Simulation summary

At the ωB97M-V/SMD//B3LYP-D4 level, the first intermediate in the aqueous cleavage of the Si-Sb bond of SiH2(OH)-SbH2 (a cluster model of antimony-doped silicon) by OH⁻ (3 further explicit waters, etchant at 1 mol/L, associative path; at this point: adduct) shows a WBI of the Si–Sb bond to the leaving group of 0.46, an IAO charge on the central Si atom of 1.20 e and a partial charge on the leaving antimony from intrinsic atomic orbital analysis of -0.37 e.
At the ωB97M-V/SMD//B3LYP-D4 level, the first transition state in the aqueous cleavage of the Si-Sb bond of SiH2(OH)-SbH2 (a cluster model of antimony-doped silicon) by F⁻ (3 further explicit waters, etchant at 1 mol/L, associative path; at this point: Si-F forms) shows a WBI of the Si–Sb bond to the leaving group of 0.96, an IAO charge on the central Si atom of 0.88 e, a partial charge on the leaving antimony from intrinsic atomic orbital analysis of 0.15 e and a WBI(Si–F, forming) of 0.18.